{"compound": "monoclinic Bi3TeSe3 (010)", "space_group": "P2_1/m, #11", "system": "6.1 Å film", "method": "DFT (r2SCAN)", "mean distance to the nearest neighbour [Å]": 2.711, "distance between the film's outermost nuclei [Å]": 4.404, "shortest distance between two atoms [Å]": 2.555}
{"compound": "MgSc2Pt2", "space_group": "P4/mbm", "system": "(100) surface, 7.5 Å film", "method": "DFT (r2SCAN)", "mean distance to the nearest neighbour [Å]": 2.674, "distance between the film's outermost nuclei [Å]": 6.058, "shortest distance between two atoms [Å]": 2.649}
{"compound": "CsSnFBr2", "space_group": "P21/m", "system": "(010) surface, 8.7 Å film", "method": "hybrid DFT (HSE06)", "mean distance to the nearest neighbour [Å]": 2.489, "distance between the film's outermost nuclei [Å]": 7.388, "shortest distance between two atoms [Å]": 2.028}
{"compound": "orthorhombic ordered Cd0.5Zn0.5S (110)", "space_group": "Pmc2_1, #26", "system": "3.4 Å film", "method": "hybrid DFT (HSE06)", "mean distance to the nearest neighbour [Å]": 2.309, "distance between the film's outermost nuclei [Å]": 1.698, "shortest distance between two atoms [Å]": 2.259}